Computed values

formula; space group; system; method; remark; result
gas-phase oxidative-addition pathway from NiCl2 + HI to NiHCl2I; -; -; PBE0-D3(BJ)//ωB97X-D3(BJ); "the same calculation in ωB97M-V missed its lab check on transition metals' reaction enthalpies; spin-contaminated; a species has a lower, rearranged form"; enthalpy change from reactants to products at 298 K 119.7 kJ mol⁻¹
β-Si3N4(0001) with a mixed termination of 6.0 NH2 nm⁻² and 6.0 NH nm⁻²; -; "etch step (*N)2SiF2 + PF5(g) → (*N)SiF3 + *N(PF4) (PF5 breaking the Si-N back bond; once the site has reacted with 1 HF; the site also has a dative bond to *NH2), in-plane cell area of 1.50 nm²"; r2SCAN+rVV10; -; "ΔZPE for reactant adsorption 0.01 eV; ZPE correction to the reaction energy (separated reactants → product) 0.05 eV"
magnesium impurity at the CSL Σ3 (112)[1-10] symmetric tilt boundary in face-centred cubic iridium; -; solute swapped for an Ir atom 3.7 Å from the plane of the boundary, one per 0.72 nm² of boundary area; r2SCAN; this method missed its lab check; solute binding energy relative to a substitutional site in bulk Ir, negative if bound -0.09 eV
hafnium oxide; #29; Y_Hf, charge 0, spin 1/2, about C1 symmetry, nucleus: Y with 7 O at 2.15 to 2.43 Å, part of the defect, 4.67 Å from the atom with the most spin; DD-PBE0 on HSE06 geometries; "a lower, rearranged state exists; the defect's images may have set the spin's place; the electron may be partly the host's own; the isotropic part lacks core polarization"; "isotropic part of the ⁸⁹Y hyperfine tensor -2.57 MHz; axial component b of the ⁸⁹Y hyperfine tensor (where A∥ = a + 2b) -1.67 MHz"
wurtzite GaN; P63mc; Mn on Ga's site next to a vacancy of N, charge -1, spin 2, about C1 symmetry; PBEsol on HSE06 geometries; may be spin-contaminated; "total net spin on gallium atoms -0.06 electrons; total net spin on manganese atoms 3.87 electrons; total net spin on nitrogen atoms 0.19 electrons"
amorphous SiOCN with 11% H (modelled as Si40O40N18C10H14); -; reaction Si-O + H2S → Si-SH + H-O of one molecule with one Si-O bond, at one 1.61 Å bond picked as typical, with the attacked Si bonded to 2 O, 1 N and 1 C, and the leaving O to 2 Si at an angle of 152° to the bond; r2SCAN on r2SCAN+rVV10 geometries; "barely checked against measurements; the glass is a bond-switching model; probably about 0.2 eV too low, to judge by coupled cluster on molecules; the attacked bond doesn't fully break"; "energy of the activated complex relative to the free gas and the bare glass 2.77 eV; activation energy Ea from the lowest-energy pre-reaction state at the bond 1.96 eV"
adsorbed CHCHCH on Al-terminated Ni2Al3(10-11); -; -; r2SCAN+rVV10//rev-vdW-DF2; the same calculation in rev-vdW-DF2 missed its lab check; formation energy ΔEf with respect to gaseous CH4 and H2 2.65 eV
gas-phase dissociation AsMe2(NEtMe)⁺ → AsMe2⁺ + NEtMe; -; -; ωB97M-V//ωB97X-D3(BJ); not checked against measurements; ΔE of dissociation at 0 K 2.89 eV
zincblende Si0.5Ge0.5; #216; Ga_Si–Ga_Si complex, an ordered alloy, charge -1, spin 1/2, about C2v symmetry, nucleus: Si with 4 Ge at 2.37 to 2.41 Å, 2.37 Å from the atom with the most spin, mean of 2 alike; HSE06; "the cell is far too small for this state; the isotropic part lacks core polarization"; "isotropic ²⁹Si hyperfine parameter A_iso 6.21 MHz; ²⁹Si dipolar hyperfine coupling T (A∥ = a_iso + 2T) -1.05 MHz"
(-111)-oriented monoclinic ZrO2 after surface hydroxylation (4.5 × 10¹⁴ OH/cm² in bridging sites); -; "C atom (in C4H11N2Zr; bonded to 2 H, N and Zr, and to Zr of the surface) of the adsorbed product of the step O-Zr(NMe2)3* → O-Zr(NMe2)(NMeCH2)* + HNMe2 (earlier: Zr(NMe2)4 binds at O-H and loses NMe2 as HNMe2), surface coverage 0.75 nm⁻²"; r2SCAN+rVV10; the product may have lower forms; "minimum bond distance r_min(C–H) 1.10 Å; largest bonded C–H distance 1.11 Å; interatomic distance between bonded C and N atoms 1.44 Å; interatomic distance between bonded C and Zr atoms 2.35 Å; length of the C-Zr bond to the substrate 2.55 Å; height relative to the topmost heavy atom of the surface before adsorption 1.2 Å"
N_O defect near the interface between amorphous SiO2 and the amorphous InGaZnO4 beneath it; -; a-InGaZnO4 side, 2.5 Å from interface 1, local coordination 1 Ga + 1 In + 1 Zn; HSE06; "one site in one model; this method missed its lab check"; isotropic hyperfine coupling constant A_iso of the 14N nucleus with the most spin density, charge state +4 47.0 MHz
gas-phase protolysis MnCp2 + CH3OH → Mn(CH3O)Cp + CpH; -; -; PW6B95-D3(BJ)//ωB97X-D3(BJ); "the same calculation in ωB97M-V missed its lab check on activation energies; the saddle lies below the separated products; a ground state's spin is unsure"; activation enthalpy at 298 K (from separated reactants, sextet path) 33.7 kJ/mol
the aqueous cleavage of the Ge-F bond of Ge(OH)3-F by HF; -; 3 further explicit waters, etchant at 1 mol/L, associative path; LC-ωPBE-D3(BJ)/SMD//B3LYP-D4; this method missed its lab check; "Gibbs free energy barrier at 25 °C (largest rise from the reactants or any preceding minimum) 29.5 kJ mol⁻¹; base-10 logarithm of the per-bond Eyring rate in s⁻¹ at 25 °C and an etchant concentration of 1 mol L⁻¹ 7.6"
rhodium aluminide; #221; In_Al, Δμi ≤ 0 and vacancy E_f ≥ 0 as the only bounds on the rich limits, no limits from other compounds; PBEsol on r2SCAN geometries; not checked against measurements; "heat of solution of bulk indium at the Rh-rich limit -0.28 eV; heat of solution of bulk indium at the Al-rich limit 1.65 eV"
V_O in a-In-Sc-O (In:Sc = 5:1); -; mean over sites, Fermi level at the conduction band minimum, against ½O2; DD-PBE0; "a learned potential made the glass; not checked against measurements; at some sites another trap is over 1 eV lower"; defect formation energy E^f[X^q] for q = 0 3.60 eV
the gas-phase ion-pair formation e⁻ + Y(NHMe)3 → Y(NHMe)2⁺ + NHMe⁻ + e⁻; -; -; r2SCAN-D4//ωB97X-D3(BJ); not checked against measurements; thermodynamic threshold (T = 0 K) 8.52 eV
atomic I adsorbed on Al/Cu-terminated θ-CuAl2(101); -; -; detailed balance with unit sticking on optB88-vdW//rev-vdW-DF2; the same calculation in rev-vdW-DF2 missed its lab check on binding energies; "log10(kd/s⁻¹) for desorption at 200 °C -16.0; log10(kd/s⁻¹) for desorption at 300 °C -10.8; log10(kd/s⁻¹) for desorption at 400 °C -7.2"
clean (101) face of TiO2 in the anatase structure; -; O atom (bonded to C and Si, and to Ti of the surface) of intact adsorbed SiMe3(OMe), surface coverage 0.86 nm⁻²; PBEsol ΔSCF on r2SCAN+rVV10 geometries; not checked against measurements; core-level O 1s binding-energy shift (relative to O bonded to C and Si in gaseous SiMe3(OMe)) 0.46 eV
the transition state of the gas-phase protolysis Mo(CH3O)F5 + CH3OH → Mo(CH3O)2F4 + HF; -; singlet path; ωB97X-D3(BJ); -; "H···F separation in the nascent bond 1.06 Å; H–F Mayer bond order (forming bond) 0.62"
short-circuited metal-ferroelectric-metal capacitor with (001)-oriented Pca21 Hf0.5Zr0.5O2 and RuAl(110) electrodes; -; 8 cation planes thick, ordered alloy, CsCl-type RuAl strained to fit the film, abrupt single-domain model, polarization counted from cubic fluorite, with 1 O added for each outermost cation at its top interface, polarized away from the top interface; r2SCAN+rVV10; "not checked against measurements; an electrode reconstructed"; E⊥ in the film (normal to the film plane, negative if opposing P) 0.4 MV/cm
gaseous SnH; -; name: tin monohydride; binary-encounter-Bethe (BEB) theory on G0W0 levels//ωB97X-D3(BJ); not checked against measurements; "kiz (Maxwellian, Te = 2 eV) 1e-15 m³/s; kiz (Maxwellian, Te = 3 eV) 4.9e-15 m³/s; kiz (Maxwellian, Te = 5 eV) 2e-14 m³/s; kiz (Maxwellian, Te = 10 eV) 6.7e-14 m³/s"
Nb-N scission by HF2⁻ at an oxidized Nb nitride surface (aqueous, cluster model NbO(OH)2-NHNbO(OH)2); -; 3 additional explicit H₂O, etchant at 1 mol L⁻¹, path starting with binding of the new group at the metal center; ωB97M-V/SMD//B3LYP-D4; "this method missed its lab check; the vibrations don't confirm a saddle; includes the metal's uptake of water; the metal may hold too few waters; forms with a further bridge, which can be much lower, were left out"; ΔG‡ for Nb-N bond cleavage via TS3 measured from the separated reactants at 25 °C -100.3 kJ mol⁻¹
molybdenum; #229; B-O interstitial pair, supercell, N_sites = 108; PBEsol on rescaled r2SCAN geometries; "not checked against measurements; the interaction reaches far, so further shells and periodic images may matter; only an order of magnitude, with no vibrational entropy"; "common logarithm of the equilibrium pair formation constant at 100 °C (pairs over the product of unbound solutes, each normalised per host atom, at infinite dilution) 7.5; common logarithm of the equilibrium pair formation constant at 400 °C (pairs over the product of unbound solutes, each normalised per host atom, at infinite dilution) 4.5"
amorphous indium gallium oxide with an atomic In:Ga ratio of 1:5; -; "Ga atom (neighbours O at 1.82, 1.86, 1.88 and 1.97 Å; nearest metal Ga at 2.75 Å; 2.55 Å from the defect) at an O vacancy (charge +2; the missing O was bonded to 1 In and 2 Ga; nearest metals Ga at 2.4 Å, Ga at 2.6 Å, In at 2.6 Å, In at 3.0 Å and Ga at 3.1 Å)"; r2SCAN ΔSCF; "not checked against measurements; a learned potential made the glass; includes a lasting rearrangement of the glass; without the cell's charged background, about 0.2 eV higher per unit of positive charge"; Ga 2p core-level shift (CLS) from the mean Ga binding energy in the pristine film 0.60 eV
restructured fluorinated hexagonal-La2O3(0001) slab with F, after exchanging 2.5 O per nm² for 2 F each; -; cell area 1.20 nm²; r2SCAN+rVV10; a rebuilt layer, which a real surface needn't reach; "Ev of the slab's upper half relative to E_vac -6.61 eV; CBM of the slab's upper half vs. vacuum -1.28 eV"
diamond (carbon); -; Va_C–Sn_C complex, charge-state-specific ground-state geometry; DD-r2SCAN; -; "trap level Et − Ev (-/0) 2.43 eV; dε(0/-1)/dP, referenced to the VBM 3 meV/GPa; pressure dependence of the (0/-1) level depth below EC, d(EC − ET)/dP 3 meV/GPa"
single F adatom on 1L h-BN; -; -; PBEsol; the same calculation in r2SCAN+rVV10 missed its lab check on barriers; minimum activation energy for surface diffusion by hopping 0.793 eV
a shorted capacitor of wurtzite Al0.67Sc0.33N (0001) between Mo(110) electrodes; -; 8 cation planes thick, ordered alloy with zigzag chains of the rarer cation, at -2% biaxial strain, bcc Mo strained to fit the film, abrupt single-domain model, planes counted from the interface that the polarization points away from; r2SCAN+rVV10; "not checked against measurements; the electrode is strained by up to 6.3%"; "mean net Bader charge on the cations of cation layer 7 2.22 e; mean net Bader charge on the cations of cation layer 8 2.02 e"
reaction Ru(Me-amd)2(CO)2* → Ru(Me-amd)(CO)2* + Me-amd* on Ru(10-15) precovered with 1.8 Me-amd per nm²; -; 1.69 nm² cell, Me-amd: N,N'-dimethylacetamidinate; optB88-vdW//rev-vdW-DF2; "the same calculation in rev-vdW-DF2 missed its lab check on clean surfaces' barriers; the barrier may be far too high, as the path may not begin at the reactant's lowest pose; it binds differently on the clean surface"; transition-state destabilisation relative to the clean surface, both energies referenced to the gas (positive = less stable) 1.76 eV
electron-impact appearance of InCl2⁺ from gaseous InCl2(hmds), with neutral hmds and 2 e⁻ as co-products; -; hmds: bis(trimethylsilyl)amido; r2SCAN-D4//ωB97X-D3(BJ); not checked against measurements; thermodynamic threshold (T = 0 K) 11.30 eV
amorphous Al2O3 on monolayer WSe2; -; "Al atom (bonded to 5 O at 1.83 to 1.99 Å; 1.8 Å from the defect's centre; 2.2 Å into the amorphous Al2O3 from the interface) at an O dangling bond (backed by one Al) (charge -1; 1.4 Å into the amorphous Al2O3 from the interface) in a stack"; PBEsol ΔSCF on HSE06+D3(BJ) geometries; "atoms' shifts narrowly missed their lab check; one small model of the interface; includes a wider rearrangement of the stack; a bond of the stack has broken; the frozen core made Al's shifts 12% off in test molecules"; "XPS binding-energy shift of Al 2p from the same atom's defect-free value 0.08 eV; contribution of initial-state effects to the aluminum 2p XPS shift compared with the same atom without the defect 0.17 eV; Al 2p chemical shift due to final-state effects, relative to the same atom in the defect-free system -0.09 eV"
wurtzite AlN; P63mc; vanadium (V, which isn't a vacancy) on Al's site, charge +1, spin 1/2, about Cs symmetry, nucleus: Al with 4 N at 1.87 to 1.92 Å, 3.15 Å from the atom with the most spin, mean of 2 alike; DD-PBE0 on HSE06 geometries; sensitive to the k-mesh; "quadrupole coupling constant CQ(²⁷Al) 3.68 MHz; spin density integrated over the atom's Voronoi cell 0.004 electrons"